DFT results

Crystal & Space group & Method & Result \\
\hline
Cs$_3$AuSn$_2$ & R3, rhombohedral & DFT (r2SCAN) & magnetic moment 0.00 μB/atom \\
K$_2$AuI & Fm$\bar{3}$m, cubic & r2SCAN+rVV10 & volume 33.8 Å³/atom \\
Cs4SiTe4 & I-42m & DFT-PBE & magnetic moment 0.00 μB/atom \\
BaPt$_2$Ga$_3$ & Cmcm, orthorhombic & the learned potential PET-MAD, at its own relaxed structure and not DFT's & volume by a learned potential 21.99 Å³ per atom; formation energy by a learned potential -0.670 eV per atom; energy above rivals by a learned potential 172 meV per atom \\